First-principles data

formula & space group & method & remark & formation energy [eV per atom] \\
\hline
Al$_{2}$Te$_{2}$S & P1 & r²SCAN+D3(BJ) & doubtful: it includes the strain energy of another functional's geometry & -0.74 \\
Ta$_{2}$GeB & P6$_{3}$/mmc & r²SCAN & - & -0.54 \\
Sn$_{3}$SSe$_{5}$ & P3m1 & r²SCAN+D3(BJ) & - & -0.46 \\
ZrMo$_{3}$C$_{2}$N$_{2}$ & Pmmm & GGA-PBEsol & - & -0.45 \\